When Cs2NiBrCl5 (space group I4mm, tetragonal) is calculated with r2SCAN meta-GGA, the median energy of optical excitations is 3.842 eV.

When Sn2PtS4Se2 (space group Cm, monoclinic) is calculated with DFT-LDA (remark: doubtful: it includes the strain energy of another functional's geometry), the E_form is -0.50 eV atom⁻¹.

We ran LDA+SOC on the (1 0 0) surface of MgIrGe (space group P4/nmm, tetragonal) (film thickness 12.2 Å) and found that its work function Φ is 4.48 eV.

We ran r2SCAN meta-GGA on SrCu (space group P63/mmc) (remark: doubtful) and found that its D(E) averaged from about 0.4 eV below to about 0.4 eV above EF is 0.540 states/eV per atom.

When SrRh2P2 (space group P3221, trigonal) is calculated with r2SCAN+rVV10, the calculated ε(lowest unoccupied) − ε(highest occupied) is 0.189 eV.

When neutral Hg on the Se site (Hg_Se) in HgZn2SSe2 (space group I-4m2, tetragonal) (cell size N_atoms = 30) is calculated with WC, the calculated largest Eg near the Fermi energy is 0.406 eV and the calculated ε(lowest unoccupied) − ε(highest occupied) is 0.406 eV.

We ran r2SCAN meta-GGA on a neutral Ar interstitial in Ba5InGa2 (space group I4/mcm) (32-atom cell) and found that its largest displacement of a host atom is 0.279 Å.

We ran BLYP on the (11-20) surface of Pt2Zn4AlSi (space group P-6m2) (6.3 Å film) and found that its work function Φ is 4.12 eV.